Computed values

vacuum-separated ZrO₂ (111) slab containing 5 cation planes and constructed from the non-centrosymmetric orthorhombic structure (space group Pca2_1), polar axis c, bare | r2SCAN on r2SCAN+rVV10 geometries (remark: not checked against measurements; includes the effect of the field from its faces' net charge) | surface excess energy per unit area relative to the parent crystal, averaged over both sides 1.349 J m⁻² | relative energy with the bulk monoclinic (P21/c) phase set to zero 435.1 meV per cation